Computed values

compound, symmetry, case, theory, volume [Å³/atom]
tetragonal Sr₂MnS₄, I4/mmm, -, GGA-PBEsol, 22
hexagonal PbCdSSe, P6̄m2, at 3 GPa, DFT-LDA, 28